isolated Au atom on a single MoS$_{2}$ layer by transition-state theory on HSE06//r2SCAN+rVV10 (remark: the same calculation in r2SCAN+rVV10 missed its lab check on barriers; the prefactor is assumed, and may be tenfold off; only a scale, as the barrier is under 3 kT) → site-to-site jump frequency per path along the easiest direction at 25 °C 4.1e+11 s⁻¹, site-to-site jump frequency per path along the easiest direction at 100 °C 8.8e+11 s⁻¹, site-to-site jump frequency per path along the easiest direction at 250 °C 2.3e+12 s⁻¹, site-to-site jump frequency per path along the easiest direction at 400 °C 4.2e+12 s⁻¹
single titanium atom on the (110) face of molybdenum by transition-state theory on PBEsol with r2SCAN+rVV10's prefactor (remark: the same calculation in r2SCAN+rVV10 missed its lab check on barriers) → site-to-site jump frequency per path along the easiest direction at 25 °C 1.5e+07 s⁻¹, site-to-site jump frequency per path along the easiest direction at 100 °C 1.8e+08 s⁻¹, site-to-site jump frequency per path along the easiest direction at 250 °C 2.9e+09 s⁻¹, site-to-site jump frequency per path along the easiest direction at 400 °C 1.4e+10 s⁻¹
Al self-adatom on Al(111) with 25 at.% Zn in the outermost layer by transition-state theory on RPBE with r2SCAN+rVV10's prefactor (remark: not checked against measurements; a lower route may have been missed; the added element's arrangement is assumed) → site-to-site jump frequency per path along the easiest direction at 25 °C 6.4e+09 s⁻¹, site-to-site jump frequency per path along the easiest direction at 100 °C 2.3e+10 s⁻¹, site-to-site jump frequency per path along the easiest direction at 250 °C 9.9e+10 s⁻¹
a single Ag adatom on Ru(0001), with a full layer of H in fcc hollows by transition-state theory on r2SCAN+rVV10 (remark: this method missed its lab check on barriers) → site-to-site jump frequency per path along the easiest direction at 25 °C 1.4e+08 s⁻¹, site-to-site jump frequency per path along the easiest direction at 100 °C 9e+08 s⁻¹, site-to-site jump frequency per path along the easiest direction at 250 °C 7.2e+09 s⁻¹, site-to-site jump frequency per path along the easiest direction at 400 °C 2.3e+10 s⁻¹
a single Ru adatom on Cu(100) under 3% of biaxial tension by transition-state theory on RPBE with r2SCAN+rVV10's prefactor (remark: not checked against measurements; the adatom is metastable, as it's lower once it enters or rearranges the surface) → site-to-site jump frequency per path along the easiest direction at 25 °C 0.027 s⁻¹, site-to-site jump frequency per path along the easiest direction at 100 °C 19 s⁻¹, site-to-site jump frequency per path along the easiest direction at 250 °C 33000 s⁻¹, site-to-site jump frequency per path along the easiest direction at 400 °C 2e+06 s⁻¹
single copper atom on the (111) face of rhodium by transition-state theory on r2SCAN+rVV10 with PBEsol's prefactor (remark: this method missed its lab check on barriers; the slab's magnetism may be an artefact; only a scale, as the barrier is under 3 kT) → site-to-site jump frequency per path along the easiest direction at 250 °C 1.4e+11 s⁻¹, site-to-site jump frequency per path along the easiest direction at 400 °C 2.5e+11 s⁻¹
lone Cu adatom on the Ti-alloyed W(110) surface, with Ti in 25% of top-layer sites by transition-state theory on PBEsol with r2SCAN+rVV10's prefactor (remark: not checked against measurements; the added element's arrangement is assumed) → site-to-site jump frequency per path along the easiest direction at 25 °C 2900 s⁻¹, site-to-site jump frequency per path along the easiest direction at 100 °C 180000 s⁻¹, site-to-site jump frequency per path along the easiest direction at 250 °C 1.9e+07 s⁻¹, site-to-site jump frequency per path along the easiest direction at 400 °C 2.6e+08 s⁻¹
single Mn_ad on clean W$_{2}$N(001) (β-Mo$_{2}$N type, tetragonal) by transition-state theory on r2SCAN+rVV10 with rev-vdW-DF2's prefactor (remark: this method missed its lab check on barriers; the adatom is metastable, as it's lower once it enters or rearranges the surface; the slab's magnetism may be an artefact; the surface is metastable, as it has a lower form) → site-to-site jump frequency per path along the easiest direction at 25 °C 1700 s⁻¹, site-to-site jump frequency per path along the easiest direction at 100 °C 130000 s⁻¹, site-to-site jump frequency per path along the easiest direction at 250 °C 1.7e+07 s⁻¹, site-to-site jump frequency per path along the easiest direction at 400 °C 2.6e+08 s⁻¹